DFT results

Task: estimate the HSE06 at r2SCAN's lattice result for the complex formed by the H interstitial and a substitutional C dopant (H_i–C_Si) in silicon-I (charge 0, C3v symmetry, local vibrational mode: the 3rd highest of 4, 2-fold degenerate).
Answer: harmonic vibrational frequency (64-site supercell, single k-point) 654 cm-1

Q: What does r2SCAN+rVV10 give for the band of the C-H stretch of CH3 bonded to N (mixed with the antisymmetric C-H stretch of CH3 bonded to C; the higher in wavenumber of 2 such; 2 modes per cell) at the reacting site after the step N-H* + Hf(NEtMe)4 → N-Hf(NEtMe)3* + HNEtMe on α-cristobalite SiO2(101) at a coverage of 4.9 NH2 nm⁻² (slab model with a cell area of 1.6 nm²) (remark: such values missed their lab check in r2SCAN+rVV10; one of several forms of this termination; the product may have lower forms)?
A: The intensity-weighted band centre (harmonic) is 3083 cm-1, the Morse-corrected vibrational frequency is 2954 cm-1 and the harmonic frequency of the deuterated isotopologue (D replacing H) is 2278 cm-1.